Calculated properties

compound & functional & remark & TS C···N distance (bond cleavage) [Å] & imaginary frequency of the transition state (magnitude, rigid slab) [cm^-1] & net QTAIM charge on the adsorbate in the transition state [e] & zero-point energy correction to the forward activation energy [eV] \\
\hline
*CH2N → *CH2 + *N on t-MoSi2(112) (tetragonal phase, Si-terminated) & rev-vdW-DF2 & the surface itself rearranges & 1.82 & 572 & -2.10 & -0.07 \\